Ag₆SnSO₈ (No. 141), (110) plane strained biaxially by +1% by DFT-r2SCAN => strain normal to the (110) plane -1.185 %
HfFe₂Pd₉ (No. 123), (110) plane strained biaxially by +1% by DFT-PBEsol => strain normal to the (110) plane -0.791 %
Nb5Si3 (I4/mcm), -1.2% biaxial strain in the (110) plane by DFT-r2SCAN => strain normal to the (110) plane 0.795 %
Fe₃Co₃Ni (No. 107), (110) plane strained biaxially by +2.4% by DFT-r2SCAN => strain normal to the (110) plane -4.177 %
CrMnPt₆ (No. 123), (110) plane strained biaxially by +1% by DFT-r2SCAN => strain normal to the (110) plane -0.868 %
SmPt₂Zn₂ (No. 123), (110) plane strained biaxially by +0.8% by DFT-PBEsol => strain normal to the (110) plane -1.039 %
chalcopyrite silver gallium disulfide, (110) plane strained biaxially by +1.6% by DFT-HSE06 => strain normal to the (110) plane -1.383 %
Pt5PbP (P4/mmm), +1.2% biaxial strain in the (110) plane by DFT-r2SCAN => strain normal to the (110) plane -0.758 %
Mg₄ZrAg₅ (No. 123), (110) plane strained biaxially by -1% by DFT-r2SCAN => strain normal to the (110) plane 0.788 %
Cu₉In₂Ge (No. 123), (110) plane strained biaxially by +1% by DFT-r2SCAN => strain normal to the (110) plane -0.809 %
KNbO3 (P4mm), +1% biaxial strain in the (110) plane by DFT-HSE06 => strain normal to the (110) plane -0.586 %
MgC₂ (magnesium dicarbide) (No. 136), (110) plane strained biaxially by +0.75% by DFT-HSE06 => strain normal to the (110) plane -0.206 %
Hf2Ti3CN4 (I4mm), -3% biaxial strain in the (110) plane by DFT-PBEsol => strain normal to the (110) plane 1.250 %
ZrPd₂Cu (No. 139), (110) plane strained biaxially by -3% by DFT-r2SCAN => strain normal to the (110) plane 2.742 %
rutile MoO2 (P42/mnm), +0.75% biaxial strain in the (110) plane by DFT-r2SCAN => strain normal to the (110) plane -0.366 %
paramelaconite (Cu₄O₃), (110) plane strained biaxially by -1.6% by DFT-r2SCAN => strain normal to the (110) plane 2.872 %